Simulation summary

Compound, Symmetry, System, Functional, Total aluminum spin population [electrons], Total iridium spin population [electrons], Total nitrogen spin population [electrons]
wurtzite AlN, "P6₃mc, #186", "iridium incorporated on the aluminum sublattice, defect charge -2, total spin 1, approximate point group C3v", DD-PBE0 on HSE06 geometries, 0.17, 1.33, 0.51